Task: estimate the DFT (PBEsol) result for zincblende gallium mononitride (space group F-43m) ((001) in-plane biaxial strain of +3%, no out-of-plane cell relaxation).
Answer: mean distance to the nearest neighbour 1.987 Å, shortest distance from Ga to its first shell of neighbours 1.987 Å and longest distance from Ga to its first shell of neighbours 1.987 Å

Task: estimate the DFT (PBE) result for NiPdSi2 (space group Pmn2_1) ((100) in-plane biaxial strain of -3%, no out-of-plane cell relaxation).
Answer: mean distance to the nearest neighbour 2.318 Å, shortest distance from Ni to its first shell of neighbours 2.318 Å and longest distance from Ni to its first shell of neighbours 2.760 Å

Task: estimate the DFT (PBEsol) result for TaN (space group P63/mmc) (on the lattice of ZrN).
Answer: mean distance to the nearest neighbour 2.273 Å and mean distance from the Ta site to its 6 nearest neighbours 2.273 Å

Task: estimate the DFT (PBEsol) result for LaScSi2O7 (space group C2) (on the lattice of LaLuSi2O7).
Answer: mean distance to the nearest neighbour 1.765 Å and mean distance from the Sc site to its 6 nearest neighbours 2.161 Å

Q: What does r2SCAN meta-GGA give for HfGeTi2O8 (space group P2) ((001) in-plane biaxial strain of +2.4%, no out-of-plane cell relaxation)?
A: The mean distance to the nearest neighbour is 1.953 Å, the shortest distance from Ge to its first shell of neighbours is 1.906 Å and the longest distance from Ge to its first shell of neighbours is 1.961 Å.

Task: estimate the PBE+D3(BJ) result for SnPtTe4 (space group P2/m) (+2% uniaxial strain along [010], other dimensions held).
Answer: mean distance to the nearest neighbour 2.782 Å, shortest distance from Sn to its first shell of neighbours 2.968 Å and longest distance from Sn to its first shell of neighbours 3.014 Å

Task: estimate the DFT-LDA result for AuAgSb (space group P4/nmm) (in the MnAuSb lattice).
Answer: mean distance to the nearest neighbour 2.673 Å and mean distance from the Ag site to its 6 nearest neighbours 2.705 Å

Q: What does DFT (PBE) give for PdRuGe (space group P4/nmm) ((001) in-plane biaxial strain of +3%, no out-of-plane cell relaxation)?
A: The mean distance to the nearest neighbour is 2.524 Å, the shortest distance from Ge to its first shell of neighbours is 2.518 Å and the longest distance from Ge to its first shell of neighbours is 2.881 Å.

Q: What does DFT-LDA give for an ultrathin sheet of BiSbTe3 (biaxially strained in plane by +3%)?
A: The mean distance to the nearest neighbour is 3.051 Å, the height between the outermost atoms is 7.168 Å, the shortest distance from Bi to its first shell of neighbours is 3.046 Å and the longest distance from Bi to its first shell of neighbours is 3.223 Å.

Task: estimate the DFT (PBE) result for Sn3GeSi2N8 (space group Pm) ([001] axis strained by +2%, remaining dimensions unchanged).
Answer: mean distance to the nearest neighbour 1.863 Å, shortest distance from Ge to its first shell of neighbours 1.844 Å and longest distance from Ge to its first shell of neighbours 1.881 Å

Task: estimate the DFT (PBEsol) result for a sheet of Ge2CO2 (+3% biaxial strain in its plane).
Answer: mean distance to the nearest neighbour 1.853 Å, height between the outermost atoms 4.008 Å, shortest distance from C to its first shell of neighbours 1.948 Å and longest distance from C to its first shell of neighbours 1.948 Å

Task: estimate the DFT (PBEsol) result for SrCaHfSnO6 (space group F-43m) (on the lattice of BaCaHfSnO6).
Answer: mean distance to the nearest neighbour 2.216 Å and mean distance from the Sr site to its 12 nearest neighbours 2.895 Å